Simulation summary

## Σ19(116) boundary in molybdenum with sulfur replacing the host atom at the spacious site
LDA (SIESTA, on a learned potential's structure, basis: double-ζ polarised, mesh ang: 28, reach ang: 12, transmission mesh ang: 130) results
resistance-area product: 0.83 fΩ m²

## a Σ17(530) grain boundary in Cu, second form
r2SCAN (CP2K, on a learned potential's structure, mesh ang: 28, transmission mesh ang: 130) results
resistance-area product: 0.209 fΩ m²

## Ir Σ3(112) GB with interstitial P at site 2
LDA (SIESTA, on a learned potential's structure, single-ζ) results
resistance-area product: 0.608 fΩ m²

## Σ19(331) grain boundary in Rh with N at interstitial site 1
LDA (CP2K, on a learned potential's structure) results
resistance-area product: 0.687 fΩ m²

## a Σ5(310) grain boundary in Co with P in hole 2 and B for its roomy atom
r2SCAN (our DFT code, mesh ang: 32, transmission mesh ang: 130) results
resistance-area product: 1.004 fΩ m²

## Σ13(134) GB in Mo with O_i (site 1) + O_i (site 3)
r2SCAN (CP2K, on a learned potential's structure, f shell: True) results
resistance-area product: 1.181 fΩ m²

## second configuration of the Ir Σ7(123) GB with Si segregated to interstitial site 3
LDA (CP2K, on a learned potential's structure) results
resistance-area product: 0.759 fΩ m²

## (10$\bar{1}$2) grain boundary in ruthenium doped interstitially with carbon at position 1
r2SCAN (CP2K, on a learned potential's structure, mesh ang: 28, transmission mesh ang: 130) results
resistance-area product: 0.672 fΩ m²